Calculated properties

Formula & System & Method & Remark & Result \\
\hline
(2×1) Si(001) with H termination everywhere else & band of the bend of GeH bonded to Ge and two Si (2 modes per cell) at the reacting site after the step SbH3(g) → SbH2* + H* (at the two atoms of one dimer (bare Ge and bare Ge)), slab model with a cell area of 2.4 nm² & PBEsol & not checked against measurements; the product may have lower forms; rough, from few k-points & infrared intensity (per cell, summed over both in-plane directions) 640 km/mol \\
hydroxylated α-cristobalite SiO$_{2}$(101) (single silanols, 4.9 OH/nm²) & band of the bend of OH bonded to Si (the lower in wavenumber of 2 such; one mode per cell) at the reacting site before the step Mo(CO)6 → Mo(CO)5* + CO, slab model with a cell area of 1.6 nm² & PBEsol & not checked against measurements & infrared intensity (per cell, field normal to the surface) 69 km/mol \\
NH$_{2}$/H-terminated AlN(10-10) (one NH$_{2}$ on each surface Al, one H on each surface N) & band of the rock of CH3 bonded to Si (mixed with the rock of NH2 bonded to Al; the 2nd highest in wavenumber of 3 such; 2 modes per cell) at the reacting site after the step N-H* + SiMe3(NMe2) → N-SiMe3* + HNMe2, slab model with a cell area of 0.9 nm² & PBEsol & not checked against measurements; the product may have lower forms & infrared intensity (per cell, field normal to the surface) 1.1 km/mol \\
hydroxylated (001)-oriented monoclinic HfO$_{2}$ surface with 7.6 × 10¹⁴ bridging OH/cm² & band of the O-H stretch of hydrogen-bonded OH bonded to two Hf (2 modes per cell) at the reacting site before the step O-H* + SiMe3(NMe2) → O-SiMe3* + HNMe2, slab model with a cell area of 1.1 nm² & rev-vdW-DF2 & not checked against measurements & infrared intensity (per cell, field normal to the surface) 6.1 km/mol \\
β-Si$_{3}$N$_{4}$(0001) with 6.0 NH$_{2}$/nm² and 6.0 NH/nm² & band of the antisymmetric N-H stretch of hydrogen-bonded NH2 bonded to Si (one mode per cell) at the reacting site after the step N-H* + HfCp(NMe2)3 → N-Hf(C5H5)(NMe2)2* + HNMe2, slab model with a cell area of 1.5 nm² & rev-vdW-DF2 & not checked against measurements; the product may have lower forms & infrared intensity (per cell, field normal to the surface) 21 km/mol \\
hydroxyl-covered (0001) face of alpha-Al$_{2}$O$_{3}$ with 15.3 bridged OH groups/nm² & band of the O-H stretch of hydrogen-bonded OH bonded to two Al (one mode per cell) at the reacting site after the step O-H* + SiMe2(NMe2)2 → O-SiMe2(NMe2)* + HNMe2, slab model with a cell area of 1.4 nm² & r²SCAN+rVV10 & not checked against measurements; the product may have lower forms & infrared intensity (per cell, field normal to the surface) 500 km/mol \\
Ge(111) covered with adsorbed H & band of the symmetric As-H stretch of AsH2 bonded to Ge (one mode per cell) at the reacting site after the step AsH3(g) + H* → AsH2* + H2(g) (at a surface Ge atom), slab model with a cell area of 1.2 nm² & rev-vdW-DF2 & not checked against measurements; the product may have lower forms & infrared intensity (per cell, field normal to the surface) 1.4 km/mol \\